DFT results

W [Im-3m], ordered alloy with Mo on 1 of 16 W sites, neutral W15Mo cell of symmetry Pm-3m, in tension along [100], other stresses relaxed; DFT (r2SCAN) (remark: not checked against measurements; earlier instabilities weren't tested; too small to tell from the k-mesh's error); solute-induced relative change in the host's ideal strength in tension -0.1 %
monoclinic ZrO$_2$(-111) hydroxylated to 4.5 bridged OH groups/nm², Sn atom (bonded to 4 N, and to O of the surface) of intact adsorbed Sn(NMe2)4, 0.75 nm⁻² coverage; PBEsol ΔSCF on r²SCAN+rVV10 geometries (remark: its lab check passed, but had no case like this; its calibration, in a metal, may not carry over; a bond of the surface opens); Sn 3d5/2 core ionization energy (relative to the vacuum level of the surface with no adsorbate, calibrated using one experimental peak) 490.78 eV
SiO2 on Si(001), Si atom (bonded to 3 Si at 2.31 to 2.38 Å; 0.0 Å from the defect's centre; 1.0 Å into the Si from the interface) at a Si dangling bond (backed by three Si, a centre of the Pb family) (charge 0; spin moment 1 μB; 1.0 Å into the Si from the interface) in a stack; hybrid DFT (HSE06) (remark: one small model of the interface); IAO partial charge on Si in the ground state -0.12 e
P migration (inward) at Al$_3$Ti(110) (Al termination), 1.4 P/nm², most stable surface site → most stable subsurface site within the top 2.15 Å; rev-vdW-DF2 + harmonic transition-state theory (remark: not checked against measurements; the saddle leads to a state with a displaced host atom); log₁₀ k (T = 200 °C, k in s⁻¹) -7.4; log₁₀ k (T = 300 °C, k in s⁻¹) -3.9; log₁₀ k (T = 400 °C, k in s⁻¹) -1.4
oxygen vacancy in amorphous indium–germanium oxide (In:Ge atomic ratio 5:1), averaged over sites, Fermi level at E$_C$, chemical potential from ½O$_2$; DD-PBE0 (remark: a learned potential made the glass; not checked against measurements); formation energy in charge state +2 2.98 eV
InGaZnO$_4$ [P2/m, no. 10], Sn–Zn complex (Sn$_\text{In}$–Zn$_\text{Ga}$), with an ordered cation distribution, In sublattice site surrounded by 6 O at 2.19 Å on average, net spin moment 1 μB when the charge is +1 and 0 μB when it is 0; HSE06 + one-dimensional multiphonon theory (remark: from an extrapolated curve; such values missed their lab check badly, and real capture can be far faster); direct NMP hole capture cross section, 300 K, charge state 0 8.2e-17 cm²; direct NMP hole capture cross section, 150 K, charge state 0 6.8e-17 cm²; direct NMP hole capture cross section, 450 K, charge state 0 9.3e-17 cm²; direct multiphonon hole capture coefficient at 300 K for the defect in charge state 0 6.7e-10 cm³/s; activation energy of the hole capture cross section near 300 K for charge state 0 0.01 eV
first transition state in the aqueous cleavage of the Si-O bond of Si(OH)3-OTi(OH)3 (a cluster model of a silicate of Ti) by OH⁻, 3 further explicit waters, etchant at 1 mol/L, associative path; at this point: Si-O forms and H transfer; B3LYP-D4/C-PCM; Si–O distance to the leaving group 1.663 angstrom; absolute value of the imaginary frequency 513 cm⁻¹; silicon–oxygen separation along the forming bond 1.931 angstrom; angle θ between the incipient bond and the bond to the leaving group (LG) 87 °
amorphous In-Zn oxide (In:Zn = 1:3), O atom (bonded to 1 In and 3 Zn; 3.80 Å from the defect) at an O vacancy (charge 0; the missing O was bonded to 3 In and 1 Zn; nearest metals In at 1.8 Å, In at 2.0 Å, Zn at 2.5 Å, In at 2.7 Å and In at 3.5 Å); DFT (r2SCAN) (remark: not checked against measurements; a learned potential made the glass; it may ionize in a larger cell; with the core hole its sign may differ); initial-state O 1s core-level shift (CLS) from the mean O binding energy in the defect-free film -0.11 eV; O 1s BE shift (initial state only, same atom, defective minus pristine) 0.09 eV